According to r2SCAN+rVV10, a Ni atom (in C3NiO3; bonded to 3 C, and to 3 Pt of the surface) of the adsorbed product of the step Ni(CO)4 → Ni(CO)3* + CO* on pristine Pt(111) (adsorbate coverage of 0.94 per nm²) (remark: the program warned about the relaxation's electronic state; the product may have lower forms) has a shortest Ni–C bond length of 1.76 angstrom, a length of the longest nickel–carbon bond of 1.92 angstrom, a distance from Ni to the nearest surface Pt atom of 2.55 angstrom, a distance from Ni to the farthest surface Pt atom bonded to it of 2.59 angstrom and a height along the surface normal, measured from the adsorbate-free slab's topmost heavy atom of 2.1 angstrom.